First-principles data

Sr3MgCoO6 (C2/c)
functional: r2SCAN+U
effective mass of electrons at an angle of 3° to the crystallographic a axis: 3.8 mₑ
effective mass of electrons at an angle of 3° to the normal of the ab plane: 8.2 mₑ
electron effective mass along the b axis: 20 mₑ